Calculated properties

With r2SCAN ΔSCF, we obtain for an Al atom (bonded to 3 O at 1.84 to 1.87 Å; 1.6 Å from the defect's centre; 3.6 Å into the amorphous Al2O3 from the electrode's outer plane) at an O vacancy (2.2 Å into the amorphous Al2O3 from the electrode's outer plane) in a stack of amorphous Al2O3 between TiN(001) electrodes (remark: atoms' shifts narrowly missed their lab check; one small model of the interface; the stack has a lower, rebuilt form; the frozen core made Al's shifts 12% off in test molecules) an Al 2p CLS vs. the same atom with the defect absent of -1.17 eV.
Calculations on surface Si3H8 splitting into SiH3SiH2 and SiH3, all adsorbed, on Ru/Si-terminated CsCl-type RuSi(110) precovered with 14.4 Si per nm² (0.97 nm² cell) with harmonic transition-state theory on RPBE//rev-vdW-DF2 (remark: the reactant is unbound in this method, so this means little) yield a lg(k_fwd/s⁻¹) at 200 °C of -2.1, a lg(k_fwd/s⁻¹) at 300 °C of 0.4 and a lg(k_fwd/s⁻¹) at 400 °C of 2.1.
Calculations on the band of the rock of CH3 bonded to Si (mixed with the antisymmetric Si-C stretch of CH3 bonded to Si; the 2nd highest in wavenumber of 3 such; 2 modes per cell) at the reacting site before the step O-SiMe3* + AlMe3 → O-AlMe2* + SiMe4 (earlier: SiMe3(NMe2) binds at O-H and loses NMe2 as HNMe2) on α-cristobalite SiO2(101) surface with 4.9 single silanol groups per nm² (1.6 nm² cell) with r2SCAN+rVV10 (remark: such values missed their lab check in r2SCAN+rVV10) yield a ν̃_harm of the band's lowest-wavenumber component of 758 cm^-1 and a harmonic wavenumber of the highest mode in the band of 768 cm^-1.
With rev-vdW-DF2, we obtain for Mo(PF3)6 adsorbed on the Mo(110) surface precovered with 6.8 × 10^14 NH/cm² (1.75 nm² cell) an adsorbate net charge from Bader charge analysis of -0.09 e, an adsorption-induced work function change of 0.05 eV and a highest harmonic wavenumber of the adsorbate of 907 cm^-1.
With r2SCAN meta-GGA, we obtain for interstitial Zn at the P core of the Lomer edge dislocation in gallium phosphide (F-43m) (Burgers vector 1/2⟨110⟩, line along ⟨110⟩, glide plane (001), core structure: 5/7 ring, one defect per 15.4 Å of line) (remark: not checked against measurements; the crystal between the cell's cores is strongly sheared) a core-site defect level (0/-2) above bulk E_v of 0.87 eV and a Fermi level above the bulk VBM at which the defect in the bulk changes between charge states +2 and 0 of 0.95 eV.
With HSE06 ΔSCF on r2SCAN geometries, we obtain for Si at the La position paired with Sr at the La position in A-lanthanum oxide (charge 0, atom: Sr with 7 O at 2.41 to 2.90 Å, part of the defect) (remark: such values missed their lab check, which had only other elements) a Sr 3d binding energy minus that of strontium substituting for lanthanum in charge state -1 of 0.26 eV.
Calculations on an N atom (bonded to H, N and C) of intact adsorbed benzotriazole on bare (-111) surface of monoclinic ZrO2 (coverage 0.75 per nm²) with HSE06 ΔSCF on r2SCAN+rVV10 geometries (remark: its lab check passed, but had no case like this) yield a N 1s core-level binding energy (CLBE, from the surface's pre-adsorption vacuum level, aligned to one measured peak) of 407.61 eV.
Calculations on gaseous Y(allyl)3 (name: tris(allyl)yttrium) with ωB97M-V//ωB97X-D3(BJ) (remark: not checked against measurements) yield a vertical ionization energy of 7.55 eV, an ionization energy (adiabatic) of 7.09 eV, an AEA of 0.26 eV and a vertical photodetachment energy of the anion of 0.39 eV.
Calculations on an oxygen vacancy near the a-SiO2/β-Ga2O3(-201) interface (5.1 Å into the amorphous SiO2 from interface 1, total charge 0, reaction: Si-Si + H2O → Si-OH + H-Si) with r2SCAN meta-GGA (remark: one path at one site in one model; an end point may not be fully relaxed; not checked against measurements) yield an initial-state energy on the reaction path, measured from the bare neutral site and isolated H2O of 0.18 eV and an energy of the transition state with respect to the neutral site plus free H2O of 1.42 eV.
With PBEsol ΔSCF on HSE06 geometries, we obtain for a Si atom (bonded to 4 Si at 2.36 to 2.38 Å; 5.6 Å from the defect's centre; 1.7 Å into the Si from the Si/SiO2 interface at the channel's upper face) at interstitial H (charge 0; spin moment 1 μB; 1.4 Å into the amorphous SiO2 from the Si/SiO2 interface at the channel's upper face) in a stack of HfO2/SiO2 on Si(001) (remark: atoms' shifts narrowly missed their lab check; one small model of the interface; the mean of any spin-split line; the frozen core made Si's shifts 12% too large in test molecules) a Si 2p CLS vs. the same atom with the defect absent of -0.01 eV.
With rev-vdW-DF2//r2SCAN+rVV10, we obtain for the etch step F2(g) → F (on 1 Ge) + F (on 1 O) (F2 breaking its F-F bond) on pristine rutile GeO2(110) (1.07 nm² cell) (remark: not checked against measurements; sensitive to the slab's thickness) an adsorption energy E_ads before reaction (negative = exothermic) of -0.19 eV and a product energy relative to the separated reactants of -2.24 eV.
With r2SCAN meta-GGA, we obtain for an O atom (bonded to 4 Zn; 3.69 Å from the defect) at interstitial H (charge +1; as a hydroxyl; nearest metals Zn at 2.3 Å, Zn at 2.5 Å, Zn at 2.5 Å, Zn at 2.6 Å and Ga at 2.8 Å) in amorphous indium gallium zinc oxide with an atomic ratio of In:Ga:Zn = 2:1:3 (remark: not checked against measurements; a learned potential made the glass; without the cell's charged background, about 0.2 eV higher per unit of positive charge; with the core hole its sign may differ) an O 1s XPS binding energy shift (initial-state approximation) referenced to the mean of all O sites in the defect-free film of -0.10 eV and an O 1s BE shift (initial state only, same atom, defective minus pristine) of 0.41 eV.
With rev-vdW-DF2, we obtain for an ordered monolayer of the thiol C11H24OS (R-SH → RS* + ½ H2, R = 11-hydroxyundecyl) on clean Ir(111) (4.49 molecules per nm², 2 per cell) a gauche defect count of the molecular tails of 0 per cell, an average number of bonds to the surface of 2.5 per molecule and a bond length ⟨r(S_mol–Ir_surf)⟩ of 2.47 Å.
With RPBE on rescaled r2SCAN geometries, we obtain for S trapped at a vacancy of Si in trinickel silicide (Pm-3m) (S next to 12 Ni) (remark: not checked against measurements; the small cell strains the interstitial, raising its energy) a binding energy of interstitial sulfur to the vacancy excluding ZPE (positive for attraction) of 4.63 eV and a trapping energy of interstitial sulfur at the vacancy (positive if trapping is favourable, including r2SCAN zero-point energy) of 4.68 eV.
With HSE06 on r2SCAN geometries, we obtain for N on O's site at the threading edge (a-type) dislocation in zinc oxide (P63mc) (Burgers vector 1/3⟨11-20⟩, line along [0001], glide plane (1-100), core structure: 8 ring, one defect per 10.4 Å of line) (remark: the same calculation in r2SCAN missed its lab check in Si) a binding energy to the dislocation (positive = attractive) at a Fermi level 0.21 eV above the VBM of 1.69 eV and a binding energy to the dislocation (positive = attractive) at a Fermi level 2.45 eV above the VBM of 0.77 eV.
Calculations on one CO2 molecule in boron-doped amorphous silica (4 B per 15 Si, Si30B8O72 supercell) (at one cell's lowest site, centred 2.67 Å from the nearest atom of the undisturbed glass, closest contact O to B 2.75 Å) with PBE0-D3(BJ) on r2SCAN+rVV10 geometries (remark: not checked against measurements; the glass is a bond-switching model; a lower site may be missing) yield a ΔE_sol (free gas → dissolved state, negative if exothermic) of -0.36 eV.
With r2SCAN+rVV10, we obtain for Zn_5 adsorbed on the (2×1) O/W(110) surface with 0.50 ML O in triply coordinated sites (lowest flat-lying form) (remark: the flat form isn't level) a r_min(Zn-Zn) within the cluster of 2.52 Å, a shortest interatomic distance to O in the surface of 2.28 Å, a Bader net charge on the supported cluster (positive = electron-deficient) of 0.76 e, a Hirshfeld-partitioned net spin moment on the supported cluster of 0.0 Bohr magnetons and an adhesion energy from a single-point free-cluster reference at the supported geometry (positive if bound) of 6.10 eV.
Calculations on an additional O atom in a-W2N (mean over cells, without zero-point energy) with PBEsol on rescaled r2SCAN geometries (remark: not checked against measurements; a site's energy may be too low, if the glass itself settled; a cell of the glass isn't fully settled; the settled glass's own saddles weren't calculated, which makes the barrier unsure; a most stable site has a host atom moved to another place, and a lower one may have been missed; the glass itself settled at a site, which makes this unsure; one hop may have a higher saddle; for H in metallic glasses such barriers are mostly above the measured ones; a learned potential made the glass) yield an activation energy for diffusion of 3.00 eV.
With PBEsol ΔSCF on r2SCAN+rVV10 geometries, we obtain for a C atom (bonded to 2 H, N and C; C-N 1.45 Å, C-C 1.53 Å) of intact adsorbed Zr(NEtMe)4 on bare Ru(0001) (coverage 0.63 per nm²) (remark: its lab check passed, but had no case like this; the hole is probably overscreened in this small cell; a charge-transfer final state, so the main line may lie higher) a BE(C 1s) relative to the Fermi edge with single-line experimental calibration of 286.04 eV.
With r2SCAN+rVV10, we obtain for the added Ga atom (originally bonded to 6 F) carrying 1 PMe3 on GaF3(01-12) carrying one additional GaF3 formula unit (2.01 nm² cell) (remark: a state may be metastable) a net Bader charge on the Ga atom of 1.77 e, a sum of the Bader charges of the ligands of 0.62 e, a distance the Ga atom is displaced outwards of 0.71 Å, a d_min(Ga–surface) of 1.83 Å and a number of bonds still linking the Ga atom to the surface of 2.
With harmonic transition-state theory on RPBE//rev-vdW-DF2, we obtain for the reaction chd* → cyclo[CH2CHCHCHCHCH]* + H* on Rh(111) precovered with 1.9 (EtCp) per nm² (1.57 nm² cell, chd: 1,3-cyclohexadiene) (remark: may be too fast, as any rise to the separated fragments isn't counted) a lg(k_fwd/s⁻¹) at 200 °C of 7.5, a lg(k_fwd/s⁻¹) at 300 °C of 8.5 and a lg(k_fwd/s⁻¹) at 400 °C of 9.2.
With r2SCAN+rVV10, we obtain for polar orthorhombic (Pca2_1) HfO2, Gd on 12.5% of cation sites, Si on 6.25% of cation sites, compensating O vacancies on 3.12% of O sites (stress-free, one quasi-random Hf26Gd4Si2O62 cell, lowest unconstrained path found for polarization reversal in 32 formula units) (remark: the polar phase is strongly distorted; 4f levels left out) a volume per cation site (TS) of 34.30 Å^3 and a computed electronic band gap (at the transition state) of 4.43 eV.
With r2SCAN ΔSCF on r2SCAN+rVV10 geometries, we obtain for a Sn atom (in C6H18N3Sn; bonded to 3 N, and to F of the surface) of reacted Sn(NMe2)4 (split into C6H18FN3Sn (with F from the slab, with no bond to the surface) and C2H6N (on Si)) on F-terminated Si(100)-(2×1) (one F per dimer atom) (coverage 0.85 per nm²) (remark: its lab check passed, but had no case like this; its calibration, in a metal, may not carry over; other products may be lower) a Sn 3d5/2 core-level binding energy (CLBE, from the surface's pre-adsorption vacuum level, aligned to one measured peak) of 492.57 eV.
With r2SCAN on HSE06 geometries, we obtain for Mg at the Al position paired with Mg at the Al position in alpha-alumina (charge 0, spin 1, about Ci symmetry, nucleus: O with 4 Al at 1.87 to 2.04 Å, 2.51 Å from the atom with the most spin, mean of 2 alike) (remark: the sign means little, as η is near 1) a quadrupolar coupling constant χ of oxygen-17 of -1.00 MHz.
Calculations on a single antimony adatom at the B-type step edge, with its triangular microfacet, on aluminum (111) with transition-state theory on RPBE with r2SCAN+rVV10's prefactor (remark: the same calculation in r2SCAN+rVV10 missed its lab check on barriers) yield an edge-diffusion jump rate per path along the base of the step at 25 °C of 8400 s⁻¹, an edge-diffusion jump rate per path along the base of the step at 100 °C of 370000 s⁻¹, an edge-diffusion jump rate per path along the base of the step at 250 °C of 2.7e+07 s⁻¹ and an edge-diffusion jump rate per path along the base of the step at 400 °C of 2.9e+08 s⁻¹.
Calculations on an interstitial Ni in 42% H a-SiC:H (charge +1, mean over cells' lowest sites) with r2SCAN meta-GGA (remark: the glass is a bond-switching model) yield a net spin magnetization of 1 Bohr magnetons.
With r2SCAN meta-GGA, we obtain for K substituting for Ta in amorphous Ta40W35Si25 (mean over sites) (remark: a learned potential made the glass) a Bader charge on the K atom of 0.47 e, a Bader volume of K of 12.8 Å^3, a local magnetic moment of K of 0 Bohr magnetons and a distance between K and the closest atom of 2.66 Å.
With r2SCAN-D4/SMD//B3LYP-D4, we obtain for the cleavage of the Si–Ge bond by aqueous F⁻ in the Si(GeH3)(OH)2-GeH3 cluster model of SiGe (4 further explicit waters, etchant at 1 mol/L, associative path) (remark: this method missed its lab check) a ΔG(separated reactants → product complex) at 25 °C of -75.0 kJ mol⁻¹.
Calculations on Al at the Rh(111)/Ti(0001) coincidence interface (most stable site, one solute atom per 1.00 nm², matched at 16:13 surface cells, rotated by 13.9°, Ti strained by 1.6% and 1.6%) with r2SCAN meta-GGA (remark: an idealized interface, with no sites tried inside the Ti) yield a shortest Al-Rh distance from the solute of 2.65 Å, a Q_Bader(Al solute) of 2.01 e, a Hirshfeld-projected local moment on the Al impurity atom of 0.00 Bohr magnetons and a Voronoi polyhedral volume of the Al solute atom of 14.0 Å^3.
Calculations on Y on Zr's site in ZrSiO4 (I41/amd) (charge +1, spin 1, about C1 symmetry, nucleus: O with 1 Si at 1.67 Å, 1 Zr at 2.20 Å and 1 Y at 2.61 Å, with the most spin) with r2SCAN on HSE06 geometries (remark: in a test radical the isotropic part was over 25% off the all-electron value) yield an a_iso(¹⁷O) of -31.5 MHz and an axial component of the ¹⁷O hyperfine tensor, (A∥ − A_iso)/2 of -34.4 MHz.
Calculations on the open step along [11-2] on the (111) surface of Co (Fm-3m) (unreconstructed, one layer high, from the vicinal (132) surface with terraces 4.9 Å wide, for the Co atom with 11 neighbours within 2.94 Å) with DFT (PBEsol) yield an outward relaxation perpendicular to the vicinal surface relative to the bulk-terminated position of 0.05 Å, a mean signed deviation of bond lengths from their bulk values of -0.3 %, an occupied d-band center relative to the Fermi level of -2.26 eV and a magnetic moment on the atom of 1.64 Bohr magnetons.
With transition-state theory on RPBE with r2SCAN+rVV10's prefactor, we obtain for a lone Sn ad-atom on Cu(110) (remark: the same calculation in r2SCAN+rVV10 missed its lab check on barriers) a k_hop,2 per path, second-easiest direction (T = 25 °C) of 1.9e-06 s⁻¹, a k_hop,2 per path, second-easiest direction (T = 100 °C) of 0.0082 s⁻¹, a k_hop,2 per path, second-easiest direction (T = 250 °C) of 110 s⁻¹ and a k_hop,2 per path, second-easiest direction (T = 400 °C) of 22000 s⁻¹.